Relaxed structures from a DFT study of Ta at the coincidence interface of Ir(111) with β-Si3N4(0001)

They can include metastable forms and reference structures, such as a clean host or a free molecule. Learned potentials proposed many of the starting structures, and made any amorphous part.

A periodic cell (Ir124N96Si72Ta), relaxed in r2SCAN with the first 67 atoms held:
293
Lattice="13.5935 0 0 -6.7967 11.7723 0 -0.6622 -0.2067 22.9038" pbc="T T T"
Ir -0.175 1.789 1.442
Ir 5.171 1.795 1.435
Ir 10.735 1.868 1.389
Ir 0.954 4.197 1.37
Ir -2.969 6.338 1.383
Ir -3.002 11.196 1.44
Ir -0.253 11.193 1.434
Ir 9.219 4.051 1.47
Ir 7.773 6.46 1.53
Ir -0.32 6.565 1.455
Ir 2.485 6.605 1.521
Ir 5.256 11.116 1.526
Ir -1.621 4.132 1.635
Ir 3.691 4.161 1.587
Ir 6.486 4.155 1.584
Ir -4.312 8.729 1.578
Ir 1.13 8.877 1.57
Ir 3.842 8.855 1.643
Ir -5.702 11.151 1.582
Ir 2.544 11.29 1.57
Ir 2.469 1.737 1.694
Ir 7.839 1.787 1.68
Ir 5.148 6.513 1.658
Ir 6.515 8.815 1.656
Ir -1.596 8.893 1.679
Si 2.797 -0.15 20.997
N 4.523 0.003 20.964
N 11.264 1.145 21
N 2.027 1.412 20.97
N 6.979 1.462 20.963
Si 5.244 1.575 20.997
N 0.154 5.288 21.009
N 8.917 5.367 21.014
N -2.249 8.92 20.965
N 1.953 9.21 21.017
N 6.962 9.413 21.047
Si -1.275 10.36 20.984
Si -1.239 2.528 21.108
Si 9.57 3.732 21.108
N 4.636 4.958 21.062
Si -1.589 5.54 21.111
Si 5.614 6.447 21.135
Si 2.742 7.613 21.112
Si 5.185 9.518 21.121
N -2.284 3.933 21.216
N 4.514 7.858 21.194
N 8.872 -0.081 22.366
Si 10.645 0.282 22.378
Si 7.887 1.444 22.43
Si 1.595 2.211 22.436
N 4.719 2.359 22.413
N 2.426 3.825 22.381
Si 4.23 4.003 22.446
Si 1.222 5.179 22.379
Si 8.481 6.345 22.387
N 6.786 6.453 22.375
N 2.162 6.594 22.355
N -4.546 8.063 22.375
Si -2.733 8.147 22.429
Si -5.604 9.538 22.435
Si 1.342 10.043 22.408
N -0.333 10.408 22.403
N 4.593 10.528 22.363
N -4.419 10.777 22.409
N -0.151 2.511 22.5
N 9.013 2.805 22.5
N -2.12 6.487 22.5
Ir 11.974 1.027 3.637
Ir 1.068 5.696 3.635
Ir 9.27 5.689 3.649
Ir 3.861 0.973 3.742
Ir 6.494 0.97 3.745
Ir 5.143 3.346 3.749
Ir -4.336 10.393 3.748
Ir 1.1 10.443 3.737
Ir -1.626 10.463 3.745
Ir 1.065 0.995 3.791
Ir 9.271 1.036 3.809
Ir 2.423 3.346 3.829
Ir -0.269 3.352 3.799
Ir 7.896 3.368 3.791
Ir 10.612 3.366 3.804
Ir -1.62 5.705 3.791
Ir 3.767 5.711 3.783
Ir 6.523 5.685 3.789
Ir -2.972 8.031 3.813
Ir 7.899 8.027 3.767
Ir -0.256 8.051 3.789
Ir 2.424 8.072 3.777
Ir 5.161 8.061 3.824
Ir 3.832 10.449 3.772
Ir 6.537 10.425 3.795
Ir 7.897 0.222 5.943
Ir -3.012 9.633 5.945
Ir -0.287 0.208 6.006
Ir 2.425 0.218 5.965
Ir 5.157 0.214 5.996
Ir 10.624 0.206 5.986
Ir -1.638 2.543 5.972
Ir 1.071 2.557 6.007
Ir 3.801 2.559 5.979
Ir 6.535 2.566 5.973
Ir 9.258 2.59 6.006
Ir -2.994 4.942 5.995
Ir -0.253 4.908 5.961
Ir 2.438 4.939 5.976
Ir 5.144 4.904 5.972
Ir 7.879 4.939 5.989
Ir -4.372 7.27 5.956
Ir -1.613 7.269 5.988
Ir 1.105 7.279 6.014
Ir 3.781 7.283 6.016
Ir 6.517 7.269 6.015
Ir -5.71 9.632 5.967
Ir -0.271 9.627 5.979
Ir 2.458 9.648 5.951
Ir 5.175 9.633 6.021
Ir -3.006 11.177 8.124
Ir -0.194 11.252 8.146
Ir -0.285 1.759 8.245
Ir 2.463 1.756 8.224
Ir 5.18 1.786 8.178
Ir 7.905 1.799 8.183
Ir 10.636 1.792 8.216
Ir -1.611 4.148 8.159
Ir 1.082 4.149 8.206
Ir 3.787 4.143 8.182
Ir 6.525 4.136 8.183
Ir 9.254 4.16 8.225
Ir -3.066 6.534 8.194
Ir -0.257 6.515 8.215
Ir 5.135 6.468 8.181
Ir -4.377 8.832 8.219
Ir -1.613 8.813 8.19
Ir 1.069 8.841 8.197
Ir 3.777 8.841 8.194
Ir 6.506 8.847 8.217
Ir -5.725 11.219 8.211
Ir 2.463 11.201 8.156
Ir 7.883 6.519 8.26
Ir 5.156 11.165 8.323
Ir 2.404 6.492 8.366
Ir -1.528 10.479 10.156
Ir 9.282 1.015 10.332
Ir 2.46 3.314 10.335
Ir -1.733 5.802 10.251
Ir 5.075 7.993 10.328
Ir -4.354 10.456 10.346
Ir 3.879 0.943 10.408
Ir 6.704 0.985 10.438
Ir -0.251 3.261 10.406
Ir 5.206 3.292 10.414
Ir 7.923 3.36 10.417
Ir 10.663 3.384 10.434
Ir 6.512 5.679 10.383
Ir -3.028 8.182 10.444
Ir 1.122 10.388 10.388
Ir 11.888 0.928 10.479
Ir 1.154 1.053 10.495
Ir 0.95 5.616 10.536
Ir 3.785 5.559 10.495
Ir 9.19 5.805 10.507
Ir 7.779 8.102 10.523
Ir 6.562 10.424 10.497
Ta -0.425 8.037 10.611
Ir 3.769 10.343 10.649
Ir 2.243 7.991 10.705
N 2.179 9.661 11.982
Si 5.183 1.825 12.411
N -2.011 8.722 12.391
N 7.027 9.288 12.353
Si 5.256 9.52 12.431
Si -1.361 10.398 12.417
Si -4.187 11.546 12.446
N 4.344 0.174 12.509
N 11.603 1.071 12.507
N 1.706 1.227 12.501
N 6.819 1.337 12.509
Si -1.158 2.557 12.495
Si 9.383 3.747 12.453
N -2.387 3.839 12.517
N 8.998 5.403 12.519
Si -1.556 5.481 12.497
N 0.17 5.472 12.523
Si 5.804 6.315 12.473
Si 3.238 6.898 12.518
N 4.787 7.822 12.464
N 4.276 5.404 12.658
N 9.096 0.052 13.689
Si 1.581 10.226 13.656
Si 10.88 0.208 13.782
Si 7.966 1.417 13.778
Si 1.481 2.293 13.819
N 2.216 3.91 13.763
N -4.492 7.875 13.771
Si -2.725 7.982 13.8
Si -5.548 9.276 13.799
N -0.208 10.345 13.752
N -0.221 2.616 13.95
N 4.718 2.627 13.879
N 8.955 2.87 13.88
Si 3.928 4.184 13.886
Si 1.172 5.338 13.876
N 6.669 6.346 13.949
Si 8.427 6.259 13.865
N -2.084 6.362 13.907
N 2.26 6.737 13.926
N 4.774 10.351 13.874
N -4.529 10.671 13.901
N 2.029 9.313 15.149
N 4.539 0.013 15.215
N -2.225 8.876 15.244
Si -1.204 10.335 15.231
N 11.341 1.042 15.273
N 2.018 1.439 15.274
N 7.006 1.442 15.266
Si 5.247 1.658 15.264
Si -1.245 2.499 15.331
Si 9.53 3.738 15.303
N -2.3 3.913 15.305
N 4.513 4.998 15.332
N 0.198 5.382 15.329
N 8.856 5.37 15.321
Si -1.57 5.527 15.336
Si 5.583 6.409 15.329
Si 2.755 7.688 15.276
N 4.532 7.848 15.25
N 7.027 9.277 15.256
Si 5.267 9.468 15.291
Si -4.033 11.596 15.284
Si 1.548 10.159 16.642
N 9.059 0.005 16.67
Si 10.826 0.186 16.7
Si 8.007 1.439 16.695
Si 1.532 2.316 16.712
N 4.762 2.508 16.716
N 9.033 2.887 16.746
N 2.256 3.943 16.723
Si 1.213 5.386 16.737
Si 8.34 6.233 16.739
N 2.232 6.848 16.728
N -4.533 7.857 16.71
Si -2.766 8.04 16.695
Si -5.581 9.287 16.708
N -0.219 10.317 16.671
N 4.766 10.338 16.725
N -4.55 10.737 16.716
N -0.238 2.481 16.761
Si 4.022 4.125 16.751
N -2.045 6.418 16.758
N 6.568 6.405 16.767
N 4.525 0.005 18.114
N 11.33 1.042 18.147
N 2.016 1.445 18.148
N 7.018 1.455 18.138
Si 5.245 1.629 18.143
N -2.256 8.891 18.131
N 2.024 9.294 18.112
Si -1.222 10.342 18.117
Si -4.04 11.594 18.147
Si -1.235 2.491 18.196
Si 9.549 3.745 18.19
N -2.277 3.929 18.216
N 4.538 4.978 18.19
N 0.214 5.394 18.171
N 8.812 5.36 18.175
Si -1.556 5.553 18.2
Si 5.569 6.428 18.206
Si 2.756 7.675 18.175
N 4.521 7.858 18.195
N 7.01 9.313 18.155
Si 5.238 9.479 18.181
N 9.055 0 19.613
Si 10.82 0.194 19.584
Si 8.015 1.446 19.573
Si 1.524 2.319 19.582
N -0.248 2.481 19.639
N 4.751 2.496 19.579
N 9.043 2.897 19.634
N 2.258 3.943 19.643
Si 4.041 4.118 19.624
Si 1.205 5.378 19.601
Si 8.325 6.231 19.604
N -2.043 6.417 19.638
N 6.566 6.431 19.636
N 2.253 6.807 19.608
N -4.554 7.86 19.63
Si -2.78 8.035 19.571
Si -5.602 9.312 19.605
Si 1.526 10.143 19.568
N -0.234 10.33 19.555
N 4.734 10.345 19.612
N -4.55 10.737 19.578

A slab (Ir124N96Si72Ta), relaxed in r2SCAN with the first 67 atoms held:
293
Lattice="13.5935 0 0 -6.7967 11.7723 0 0 0 34.08" pbc="T T F"
N 4.512 0.007 15.265
N 11.263 1.143 15.309
N 2.021 1.412 15.267
N 6.974 1.462 15.267
Si 5.238 1.579 15.294
N 4.63 4.959 15.343
N 0.153 5.286 15.309
N 8.916 5.365 15.309
N -2.256 8.92 15.267
N 1.944 9.202 15.343
N 6.962 9.406 15.343
Si -1.286 10.365 15.294
Si -4.009 11.622 15.294
Si -1.24 2.526 15.41
Si 9.57 3.73 15.41
Si -1.59 5.539 15.41
Si 5.612 6.444 15.424
Si 2.74 7.608 15.424
Si 5.184 9.514 15.424
N 11.308 3.931 15.517
N 4.512 7.856 15.495
Si 10.638 0.276 16.682
Si 7.883 1.437 16.733
Si 1.588 2.211 16.733
N 4.718 2.366 16.71
N 2.419 3.825 16.675
Si 4.221 4.007 16.731
Si 1.216 5.178 16.682
Si 8.479 6.34 16.682
N 6.784 6.451 16.665
N 2.16 6.59 16.665
N -4.545 8.058 16.675
Si -2.731 8.146 16.733
Si 7.99 9.528 16.731
Si 1.325 10.032 16.731
N -0.345 10.422 16.71
N 4.593 10.525 16.665
N -4.431 10.778 16.71
N 2.068 11.683 16.675
N -0.155 2.509 16.801
N 9.012 2.798 16.801
N -2.118 6.487 16.801
Ir 4.514 1.592 18.641
Ir 10.074 1.666 18.585
Ir 0.295 3.995 18.585
Ir 9.963 6.134 18.585
Ir -3.658 10.989 18.641
Ir -0.913 10.986 18.641
Ir -0.835 1.588 18.661
Ir 8.554 3.848 18.661
Ir 7.115 6.255 18.73
Ir -0.98 6.359 18.661
Ir 1.825 6.401 18.73
Ir 4.596 10.91 18.73
Ir 11.308 3.931 18.84
Ir 3.032 3.961 18.783
Ir 5.827 3.951 18.783
Ir 8.624 8.521 18.783
Ir 0.473 8.669 18.783
Ir 7.236 10.947 18.783
Ir 1.879 11.084 18.783
Ir 1.815 1.53 18.889
Ir 7.179 1.582 18.889
Ir 4.49 6.31 18.857
Ir 3.184 8.647 18.857
Ir 5.862 8.61 18.857
Ir -2.255 8.682 18.889
N 4.512 0.007 6.502
N 11.309 3.931 6.52
N 4.512 7.856 6.52
N 11.291 1.085 6.722
N 2.057 1.45 6.714
N 6.989 1.411 6.714
N 4.492 5.014 6.718
N 0.189 5.34 6.722
N 8.852 5.369 6.722
N -2.307 8.933 6.714
N 2.061 9.293 6.718
N 6.983 9.259 6.718
Si 2.811 0.054 6.942
Si 5.403 1.457 6.942
Si -1.474 10.283 6.942
Si 12.12 2.436 6.958
Si 9.608 3.977 6.958
Si -1.395 5.381 6.958
Si 5.325 6.362 6.957
Si 2.812 7.899 6.957
Si 5.399 9.306 6.957
N 9.045 0.006 8.085
Si 10.8 0.193 8.063
Si 8.006 1.432 8.056
Si 1.53 2.321 8.056
N 4.71 2.466 8.14
N 2.246 3.933 8.085
Si 4.002 4.121 8.058
Si 1.207 5.36 8.063
Si 8.326 6.241 8.063
N 9.041 7.854 8.085
Si -2.798 8.041 8.056
Si 8.001 9.281 8.059
Si 1.533 10.165 8.059
N -0.255 10.379 8.14
N -4.513 10.722 8.14
N -0.256 2.537 8.157
N 9.087 2.872 8.157
N -2.091 6.386 8.157
N 6.54 6.458 8.158
N 2.288 6.797 8.158
N 4.708 10.311 8.158
N 4.512 0.007 9.529
N 11.335 1.014 9.582
N 1.974 1.448 9.572
N 7.028 1.485 9.572
Si 5.262 1.638 9.603
Si -1.248 2.469 9.625
Si 9.524 3.765 9.625
N 11.309 3.931 9.56
N 4.534 4.943 9.579
N 0.229 5.412 9.582
N 8.769 5.367 9.582
Si -1.536 5.561 9.625
Si 5.549 6.394 9.625
Si 2.728 7.689 9.625
N 4.512 7.855 9.558
N -2.263 8.861 9.571
N 1.978 9.292 9.579
N 7.023 9.331 9.579
Si 5.26 9.484 9.625
Si -1.248 10.314 9.603
Si -4.072 11.614 9.603
N 9.046 0.005 11.026
Si 10.808 0.187 11.016
Si 8.009 1.441 11.006
Si 1.522 2.319 11.006
N -0.25 2.49 11.048
N 4.749 2.501 11.02
N 9.043 2.89 11.048
N 2.247 3.935 11.027
Si 4.01 4.12 11.016
Si 1.208 5.37 11.016
Si 8.316 6.237 11.016
N -2.054 6.414 11.048
N 6.546 6.411 11.047
N 2.244 6.816 11.047
N 9.04 7.854 11.026
Si -2.792 8.035 11.006
Si 7.998 9.288 11.016
Si 1.528 10.158 11.016
N -0.244 10.328 11.02
N 4.746 10.339 11.047
N -4.563 10.738 11.02
N 4.512 0.007 12.428
N 2 1.443 12.445
N 7.012 1.465 12.445
N -2.272 8.886 12.445
N 11.326 1.043 12.459
Si 5.238 1.629 12.451
Si -1.246 2.493 12.494
Si 9.543 3.751 12.494
N 11.309 3.931 12.508
N 4.53 4.974 12.465
N 0.208 5.39 12.459
N 8.799 5.361 12.459
Si -1.558 5.55 12.494
Si 5.557 6.423 12.495
Si 2.749 7.667 12.495
N 4.512 7.855 12.501
N 2.008 9.281 12.465
N 6.999 9.311 12.465
Si 5.23 9.476 12.495
Si -1.243 10.34 12.451
Si -4.052 11.598 12.451
Si 10.815 0.194 13.895
Si 8.011 1.446 13.879
Si 1.517 2.318 13.879
N -0.255 2.485 13.935
N 4.743 2.499 13.879
N 9.041 2.897 13.935
N 2.251 3.941 13.936
Si 4.031 4.121 13.905
Si 1.199 5.372 13.895
Si 8.319 6.228 13.895
N -2.047 6.413 13.935
N 6.559 6.425 13.922
N 2.25 6.797 13.922
N 9.033 7.855 13.936
Si -2.789 8.03 13.879
Si 7.987 9.306 13.905
Si 1.518 10.139 13.905
N -0.243 10.334 13.878
N 4.727 10.344 13.922
N -4.558 10.734 13.878
N 2.252 11.771 13.936
Ir 11.317 0.82 20.846
Ir 0.403 5.49 20.845
Ir 8.611 5.477 20.845
Ir -4.995 10.193 20.936
Ir 0.458 10.241 20.94
Ir 0.422 0.785 20.997
Ir 3.199 0.762 20.953
Ir 5.828 0.759 20.954
Ir 8.603 0.818 21.023
Ir -0.93 3.138 21.006
Ir 1.761 3.138 21.018
Ir 4.486 3.136 20.957
Ir 9.947 3.148 21.006
Ir 7.239 3.154 20.995
Ir -2.279 5.489 20.986
Ir 3.113 5.493 20.971
Ir 5.864 5.466 20.985
Ir -3.622 7.825 21.021
Ir -0.921 7.842 21.001
Ir 7.253 7.818 20.972
Ir 1.769 7.872 20.985
Ir 4.512 7.853 21.017
Ir 3.172 10.244 20.974
Ir 5.899 10.217 20.988
Ir -2.286 10.252 20.958
Ir 7.23 0.007 23.185
Ir 0.422 2.349 23.2
Ir 3.15 2.352 23.18
Ir 5.869 2.361 23.198
Ir 8.591 2.372 23.203
Ir 11.303 2.357 23.188
Ir -0.918 4.713 23.191
Ir 1.793 4.725 23.189
Ir 4.499 4.706 23.188
Ir 7.222 4.726 23.196
Ir 9.948 4.722 23.192
Ir -2.273 7.064 23.209
Ir 0.446 7.074 23.203
Ir 3.141 7.077 23.193
Ir 5.87 7.055 23.193
Ir 8.584 7.065 23.195
Ir -3.642 9.417 23.178
Ir -0.922 9.418 23.203
Ir 1.794 9.436 23.193
Ir 4.525 9.428 23.19
Ir 7.242 9.414 23.193
Ir -5.005 11.771 23.203
Ir -2.283 11.77 23.223
Ir 3.156 11.771 23.191
Ir 5.87 11.762 23.197
Ir 1.774 1.594 25.409
Ir 4.506 1.568 25.389
Ir 7.245 1.602 25.41
Ir 9.958 1.578 25.393
Ir 12.66 1.57 25.403
Ir 0.44 3.906 25.387
Ir 3.145 3.928 25.396
Ir 5.867 3.931 25.403
Ir 8.576 3.91 25.401
Ir 11.309 3.93 25.407
Ir -0.921 6.283 25.414
Ir 1.788 6.286 25.405
Ir 4.511 6.28 25.404
Ir 7.235 6.282 25.404
Ir 9.954 6.28 25.403
Ir 0.437 8.639 25.411
Ir 3.186 8.641 25.4
Ir 5.842 8.638 25.401
Ir 8.598 8.631 25.401
Ir -3.641 10.983 25.398
Ir -0.921 10.996 25.398
Ir 1.798 11.001 25.399
Ir 4.514 11.003 25.406
Ir 7.229 10.99 25.404
Ta -2.28 8.641 25.49
Ir 0.438 0.783 27.581
Ir 3.148 0.803 27.569
Ir 5.876 0.803 27.571
Ir 8.588 0.793 27.575
Ir 11.304 0.789 27.578
Ir 1.79 3.143 27.581
Ir 4.513 3.14 27.562
Ir 7.225 3.147 27.588
Ir -0.929 3.15 27.576
Ir 9.954 3.15 27.577
Ir -2.284 5.5 27.589
Ir 0.449 5.484 27.571
Ir 3.144 5.501 27.572
Ir 5.876 5.497 27.578
Ir 8.581 5.489 27.571
Ir 1.809 7.849 27.573
Ir 4.512 7.848 27.587
Ir 7.213 7.847 27.565
Ir -3.634 7.853 27.615
Ir -0.933 7.859 27.618
Ir -5.001 10.203 27.576
Ir -2.284 10.201 27.617
Ir 0.432 10.204 27.576
Ir 3.151 10.209 27.57
Ir 5.879 10.211 27.576

A slab (Ir124N96Si72Ta), relaxed in r2SCAN with the first 67 atoms held:
293
Lattice="13.5935 0 0 -6.7967 11.7723 0 0 0 34.08" pbc="T T F"
N 4.512 0.007 15.265
N 11.263 1.143 15.309
N 2.021 1.412 15.267
N 6.974 1.462 15.267
Si 5.238 1.579 15.294
N 4.63 4.959 15.343
N 0.153 5.286 15.309
N 8.916 5.365 15.309
N -2.256 8.92 15.267
N 1.944 9.202 15.343
N 6.962 9.406 15.343
Si -1.286 10.365 15.294
Si -4.009 11.622 15.294
Si -1.24 2.526 15.41
Si 9.57 3.73 15.41
Si -1.59 5.539 15.41
Si 5.612 6.444 15.424
Si 2.74 7.608 15.424
Si 5.184 9.514 15.424
N 11.308 3.931 15.517
N 4.512 7.856 15.495
Si 10.638 0.276 16.682
Si 7.883 1.437 16.733
Si 1.588 2.211 16.733
N 4.718 2.366 16.71
N 2.419 3.825 16.675
Si 4.221 4.007 16.731
Si 1.216 5.178 16.682
Si 8.479 6.34 16.682
N 6.784 6.451 16.665
N 2.16 6.59 16.665
N -4.545 8.058 16.675
Si -2.731 8.146 16.733
Si 7.99 9.528 16.731
Si 1.325 10.032 16.731
N -0.345 10.422 16.71
N 4.593 10.525 16.665
N -4.431 10.778 16.71
N 2.068 11.683 16.675
N -0.155 2.509 16.801
N 9.012 2.798 16.801
N -2.118 6.487 16.801
Ir 4.514 1.592 18.641
Ir 10.074 1.666 18.585
Ir 0.295 3.995 18.585
Ir 9.963 6.134 18.585
Ir -3.658 10.989 18.641
Ir -0.913 10.986 18.641
Ir -0.835 1.588 18.661
Ir 8.554 3.848 18.661
Ir 7.115 6.255 18.73
Ir -0.98 6.359 18.661
Ir 1.825 6.401 18.73
Ir 4.596 10.91 18.73
Ir 11.308 3.931 18.84
Ir 3.032 3.961 18.783
Ir 5.827 3.951 18.783
Ir 8.624 8.521 18.783
Ir 0.473 8.669 18.783
Ir 7.236 10.947 18.783
Ir 1.879 11.084 18.783
Ir 1.815 1.53 18.889
Ir 7.179 1.582 18.889
Ir 4.49 6.31 18.857
Ir 3.184 8.647 18.857
Ir 5.862 8.61 18.857
Ir -2.255 8.682 18.889
N 4.512 0.007 6.501
N 11.309 3.931 6.519
N 4.512 7.856 6.519
N 11.292 1.085 6.721
N 2.058 1.45 6.714
N 6.989 1.411 6.713
N 4.492 5.014 6.718
N 0.189 5.34 6.721
N 8.852 5.369 6.721
N -2.307 8.933 6.713
N 2.061 9.293 6.718
N 6.983 9.259 6.718
Si 2.811 0.054 6.942
Si 5.403 1.457 6.942
Si -1.474 10.283 6.942
Si 12.12 2.436 6.957
Si 9.609 3.977 6.957
Si -1.395 5.381 6.957
Si 5.325 6.362 6.957
Si 2.812 7.899 6.957
Si 5.399 9.306 6.957
N 9.045 0.006 8.084
Si 10.8 0.193 8.062
Si 8.006 1.433 8.055
Si 1.531 2.321 8.055
N 4.71 2.465 8.139
N 2.247 3.933 8.084
Si 4.002 4.121 8.058
Si 1.207 5.36 8.062
Si 8.326 6.241 8.062
N 9.041 7.854 8.084
Si -2.797 8.041 8.055
Si 8.002 9.281 8.058
Si 1.533 10.165 8.058
N -0.254 10.379 8.139
N -4.512 10.722 8.139
N -0.256 2.537 8.156
N 9.087 2.872 8.156
N -2.091 6.385 8.156
N 6.541 6.459 8.157
N 2.288 6.797 8.157
N 4.707 10.311 8.157
N 4.512 0.007 9.529
N 11.335 1.014 9.581
N 1.974 1.447 9.571
N 7.029 1.485 9.571
Si 5.262 1.638 9.603
Si -1.248 2.469 9.625
Si 9.524 3.765 9.625
N 11.309 3.931 9.559
N 4.535 4.943 9.579
N 0.229 5.413 9.581
N 8.769 5.367 9.581
Si -1.536 5.561 9.625
Si 5.549 6.394 9.624
Si 2.728 7.689 9.624
N 4.512 7.856 9.558
N -2.263 8.861 9.571
N 1.978 9.292 9.579
N 7.023 9.331 9.579
Si 5.26 9.484 9.624
Si -1.247 10.314 9.603
Si -4.072 11.614 9.603
N 9.046 0.005 11.026
Si 10.808 0.187 11.015
Si 8.009 1.441 11.005
Si 1.522 2.319 11.005
N -0.25 2.49 11.048
N 4.749 2.501 11.02
N 9.043 2.89 11.048
N 2.247 3.935 11.026
Si 4.01 4.12 11.015
Si 1.208 5.37 11.015
Si 8.316 6.237 11.015
N -2.054 6.414 11.048
N 6.547 6.411 11.047
N 2.244 6.816 11.047
N 9.04 7.854 11.025
Si -2.792 8.035 11.005
Si 7.998 9.288 11.015
Si 1.528 10.158 11.015
N -0.244 10.328 11.02
N 4.746 10.34 11.047
N -4.562 10.738 11.02
N 4.512 0.007 12.428
N 2 1.444 12.445
N 7.012 1.465 12.445
N -2.273 8.886 12.444
N 11.325 1.044 12.458
Si 5.239 1.629 12.451
Si -1.246 2.493 12.494
Si 9.543 3.751 12.494
N 11.309 3.931 12.507
N 4.529 4.974 12.465
N 0.208 5.389 12.458
N 8.8 5.361 12.458
Si -1.558 5.55 12.494
Si 5.557 6.423 12.495
Si 2.749 7.667 12.495
N 4.512 7.856 12.5
N 2.008 9.281 12.465
N 6.999 9.311 12.465
Si 5.23 9.476 12.495
Si -1.244 10.34 12.451
Si -4.052 11.598 12.451
Si 10.815 0.194 13.895
Si 8.011 1.446 13.879
Si 1.517 2.318 13.879
N -0.255 2.484 13.935
N 4.743 2.499 13.878
N 9.041 2.897 13.935
N 2.251 3.941 13.936
Si 4.031 4.121 13.905
Si 1.199 5.372 13.895
Si 8.319 6.228 13.895
N -2.047 6.413 13.935
N 6.559 6.425 13.922
N 2.25 6.797 13.922
N 9.033 7.855 13.936
Si -2.789 8.03 13.879
Si 7.987 9.306 13.905
Si 1.518 10.139 13.905
N -0.243 10.334 13.878
N 4.727 10.344 13.922
N -4.558 10.734 13.878
N 2.252 11.771 13.936
Ir 11.317 0.819 20.843
Ir 0.403 5.489 20.842
Ir 8.611 5.476 20.843
Ir 0.424 0.787 21.005
Ir 3.196 0.762 20.951
Ir 5.83 0.76 20.951
Ir 8.601 0.814 21.02
Ir -0.926 3.137 21.004
Ir 1.758 3.138 21.02
Ir 4.484 3.137 20.954
Ir 9.947 3.149 21.001
Ir 7.235 3.153 20.995
Ir -2.277 5.498 21.001
Ir 3.109 5.497 20.969
Ir 5.866 5.468 20.984
Ir -3.621 7.825 21.018
Ir -0.918 7.841 20.998
Ir 7.251 7.815 20.968
Ir 1.77 7.872 20.983
Ir 4.51 7.853 21.017
Ir -4.984 10.19 20.954
Ir 0.443 10.23 20.956
Ir 3.172 10.245 20.97
Ir 5.899 10.222 20.986
Ir -2.288 10.258 20.951
Ir 1.787 0 23.208
Ir 4.506 0.005 23.219
Ir 7.229 0.009 23.177
Ir 9.96 0 23.191
Ir 0.422 2.347 23.216
Ir 3.164 2.362 23.153
Ir 5.872 2.364 23.192
Ir 8.587 2.373 23.2
Ir 11.29 2.358 23.159
Ir -0.916 4.704 23.188
Ir 1.793 4.717 23.193
Ir 4.502 4.711 23.182
Ir 7.222 4.726 23.195
Ir 9.946 4.723 23.18
Ir -2.274 7.06 23.204
Ir 0.449 7.068 23.197
Ir 3.144 7.076 23.193
Ir 5.869 7.053 23.19
Ir 8.583 7.059 23.185
Ir -3.643 9.423 23.181
Ir -0.921 9.421 23.197
Ir 1.795 9.437 23.186
Ir 4.531 9.43 23.196
Ir 7.243 9.396 23.157
Ir 5.87 11.765 23.209
Ir 4.503 1.579 25.379
Ir 7.227 1.582 25.402
Ir 9.954 1.586 25.38
Ir 0.428 3.924 25.407
Ir 3.147 3.922 25.383
Ir 5.867 3.929 25.4
Ir 8.592 3.932 25.403
Ir 11.304 3.924 25.39
Ir -0.922 6.278 25.403
Ir 1.789 6.279 25.404
Ir 4.513 6.282 25.396
Ir 7.235 6.284 25.404
Ir 9.95 6.276 25.387
Ir -2.282 8.64 25.41
Ir 0.435 8.636 25.403
Ir 3.157 8.641 25.399
Ir 5.882 8.637 25.389
Ir 8.589 8.629 25.383
Ir -3.643 10.992 25.404
Ir -0.926 11.002 25.389
Ir 1.799 11.004 25.393
Ir 4.517 11.003 25.417
Ir 1.778 1.564 25.465
Ir 12.678 1.568 25.46
Ir 7.23 11.009 25.456
Ta 0.436 0.787 27.649
Ir 3.185 0.767 27.59
Ir 5.903 0.788 27.58
Ir 8.555 0.796 27.576
Ir 11.276 0.77 27.588
Ir 4.501 3.139 27.555
Ir 7.227 3.146 27.573
Ir 9.965 3.14 27.572
Ir -0.93 3.182 27.587
Ir 1.788 3.174 27.585
Ir -2.305 5.514 27.579
Ir 0.438 5.494 27.582
Ir 3.169 5.522 27.572
Ir 5.874 5.492 27.57
Ir 8.587 5.499 27.57
Ir -3.624 7.825 27.575
Ir 4.498 7.829 27.579
Ir -0.918 7.862 27.575
Ir 1.782 7.858 27.571
Ir 7.23 7.862 27.562
Ir -4.969 10.189 27.573
Ir -2.289 10.212 27.584
Ir 0.437 10.199 27.557
Ir 3.159 10.209 27.574
Ir 5.841 10.194 27.588
